First-principles data

PBE+SOC predicts that Al₂AsP (Cm) (remark: doubtful) has an electron effective mass of 0.32 m_e.

PBEsol gives SiWO5 (Pm) an electron effective mass of 4.87 m_e.